LAK with a full core hole on r2SCAN geometries gives an O atom (neighbours Ga at 1.84 Å (which has 4 O), In at 2.09 Å (4 O), In at 2.14 Å (5 O); 2.75 Å from the defect) at an O vacancy (charge +2; the missing O was bonded to 2 In and 1 Ga; nearest metals In at 2.1 Å, In at 2.3 Å, Ga at 2.7 Å, Ga at 3.3 Å and Ga at 3.9 Å) in a-InGaZnO₄ at a low density of 4.75 g/cm³ (broadened by 1 eV, energy scale aligned to the experimental peak of ZnO) (remark: such values missed their lab check; a learned potential made the glass) an onset of the O K-edge absorption (where the cross-section reaches 0.25 Mb) of 531.42 eV, a centroid of the O K-edge absorption (over 528 to 548 eV) of 538.27 eV, a peak energy of the O K-edge absorption (1st of 4 peaks) of 533.6 eV, a peak energy of the O K-edge absorption (2nd of 4 peaks) of 536.2 eV, a peak energy of the O K-edge absorption (3rd of 4 peaks) of 537.7 eV and a peak energy of the O K-edge absorption (4th of 4 peaks) of 547.3 eV.